First-principles data

Calculations on a Cl atom occupying a Zn lattice site in ZnN6 (zinc nitride) in C2, monoclinic (25% Cl doping) with PBEsol (remark: doubtful: the cell isn't fully relaxed) yield a net spin moment of the cell of 1 μB and a largest spin moment on one atom of 0.103 μB.
With PBEsol, we obtain for a neutral Cs monovacancy in elpasolite Cs2NaBiF6 in Fm-3m, cubic (supercell size: 30 atoms) a net spin moment of the cell of 1 μB and a largest spin moment on one atom of 0.095 μB.
With BEEF-vdW, we obtain for a Pb atom occupying a Ge lattice site in GeCu2O4 in C2/c, monoclinic (substitution level 1/4) a net spin moment of the cell of 0.001 μB and a largest spin moment on one atom of 0.563 μB.
Calculations on an As atom occupying a Se lattice site (site 1 of 3) in Cs2GeSe3 in C2/m, monoclinic (substitution level 1/18) with PBEsol yield a net spin moment of the cell of 1 μB and a largest spin moment on one atom of 0.363 μB.
Calculations on Ga substituting for Mg in bridgmanite (MgSiO3) in Pnma (1 in 8) with r2SCAN yield a net spin moment of the cell of 1 μB and a largest spin moment on one atom of 0.297 μB.
Calculations on a neutral Sc antisite on the Mn site in spinel Sc2MnS4 (supercell size: 28 atoms) with PBEsol (remark: not the ground state; doubtful: the moment doesn't fit the electron count, so bands are partly filled on this k-mesh) yield a net spin moment of the cell of 14.54 μB and a largest spin moment on one atom of 4.030 μB.
With PBEsol+U, we obtain for a neutral F monovacancy in Rb2MgMnF6 (rubidium magnesium manganese fluoride) in Fm-3m, cubic (supercell size: 40 atoms) a net spin moment of the cell of 19 μB and a largest spin moment on one atom of 4.691 μB.
Calculations on a neutral Li monovacancy in LiF2H in R-3m, rhombohedral (supercell size: 32 atoms) with r2SCAN yield a net spin moment of the cell of 1 μB and a largest spin moment on one atom of 0.135 μB.